- O-precovered Ru(0001) (7.9 O per nm²) with adsorbed Ru(CO)3, 1.02 nm² cell: r²SCAN+rVV10//rev-vdW-DF2 (remark: the same calculation in rev-vdW-DF2 missed its lab check on clean surfaces; a ligand is bound by another atom than usual) change in adsorption energy from the clean surface (positive if weaker) 1.61 eV
- HCOOH adsorbed on Mo(110) precovered with 6.2 O per nm², 1.12 nm² cell: r²SCAN+rVV10//rev-vdW-DF2 (remark: the same calculation in rev-vdW-DF2 missed its lab check on clean surfaces) change in adsorption energy from the clean surface (positive if weaker) 0.40 eV